DFT results

Compound & Symmetry & Case & Theory & Remark & Result \\
\hline
Ba$_2$PdZn$_3$Ga$_4$ & P-4m2 & neutral Ba vacancy, relative to the pure elements, supercell of 30 atoms & optB88-vdW & doubtful: it includes the strain energy of another functional's geometry & formation enthalpy 3.0 eV \\
La4SbAs2Te & P2/m & neutral Te vacancy, 32-atom cell & r2SCAN & - & mean outward relaxation of the nearest neighbours around the defect -0.006 angstrom; maximum host-atom displacement 0.048 angstrom \\
hexagonal Gd$_2$O$_2$S & P-3m1 & (10-11) slab, 8.9-Å-thick slab & HISS & - & valence band maximum below the vacuum level 2.5 eV \\
Mg8In & I4/mmm & neutral Mg vacancy (next to 2 In and 10 Mg), 27-atom cell & PBEsol & - & density of states N(E) averaged over approximately E$_F$ ± 0.4 eV 0.436 states/eV per atom \\
CdAlSbS & R3m & (11-20) slab, 4.3-Å-thick slab & HSE06 & - & computed E$_g$^dir 2.989 eV \\
Sr$_2$PtAl & R3m & (11-20) slab, 6.5-Å-thick slab & MS-B86bl & doubtful: it includes the strain energy of another functional's geometry & specific surface energy 0.7 J/m² \\
YPd2Sn & P63/mmc & (10-10) surface, 11.8 Å film & mBEEF & - & density of states N(E) averaged over approximately E$_F$ ± 0.2 eV 0.469 states/eV per atom \\
Cu3AgBr2Cl6 & Cm & - & optB88-vdW & - & net magnetization 0.0 μ_B/atom \\
Cd2HgS3 & P3m1 & (11-20) surface, 4.1 Å film & PBEsol+D3(BJ) & - & valence band maximum below the vacuum level 5.7 eV \\
Hf$_5$IrGa$_2$ & Fmmm & neutral interstitial Xe atom, relative to the pure elements, supercell of 32 atoms & PET-OMat-S (machine-learned potential) & - & formation enthalpy 6.4 eV \\
Cd$_2$HgO$_3$ & R-3m & (10-10) slab, 5.9-Å-thick slab & PBEsol & doubtful: the gap is so narrow that the bands may be crossed or inverted & computed E$_g$^dir 0.117 eV \\
Zr$_3$V$_2$C$_5$ & R-3m & neutral Zr vacancy (site 1 of 2), relative to the pure elements, supercell of 40 atoms & WC & doubtful: it includes the strain energy of another functional's geometry & formation enthalpy 8.4 eV \\